GeHfO8Sn2 in Cm
functional: AM05
E_f: -1.93 eV per atom

LaRu3Si2 in P6/mmm
functional: PBE+rVV10L
E_f: -0.63 eV per atom

AlLa2O6Sc in P4/mmm
functional: GGA-PBE
remark: doubtful: it includes the strain energy of another functional's geometry
E_f: -3.23 eV per atom

BClN2Ti in I-4m2
functional: PET-MAD-S 1.6 (machine-learned potential)
E_f: -1.03 eV per atom

CoRuCu4 in R-3m
functional: GGA-PBEsol
E_f: 0.86 eV per atom

AgAu2I8Li in P-1
functional: r²SCAN
remark: doubtful: it includes the strain energy of another functional's geometry
E_f: -0.49 eV per atom

MoNi in P-6m2
functional: WC
E_f: 0.14 eV per atom

tin diselenide in I-42d
functional: SevenNet-l3i5+D3(BJ) (machine-learned potential)
E_f: -0.30 eV per atom
measured: SnSe2 (P-3m1): formation enthalpy = -124.7 kJ/mol (298 K)

SnSi3C in C2/m
functional: GGA-PBE
E_f: 0.41 eV per atom

Li2NbO6V in P4/m
functional: r²SCAN
E_f: -2.48 eV per atom

As8B5Sc3 in Pm
functional: DFT-LDA
remark: doubtful: it includes the strain energy of another functional's geometry
E_f: -0.23 eV per atom

HfO8TaTi2 in Cmmm
functional: TPSS
remark: doubtful: it includes the strain energy of another functional's geometry
E_f: -3.08 eV per atom